{"compound": "a-SiO2/largely crystalline HfO2 with a dipole layer of mixed oxide, 75% Ba plus 25% Tb", "method": "r2SCAN with HSE06's opening", "remark": "a learned potential made the glass; 4f levels left out", "calculated slab Eg [eV]": 4.718}
{"compound": "a-SiO2/largely crystalline HfO2 with a dipole layer of mixed oxide, 50% Al plus 50% Tm", "method": "r2SCAN with HSE06's opening", "remark": "a learned potential made the glass; 4f levels left out", "calculated slab Eg [eV]": 4.952}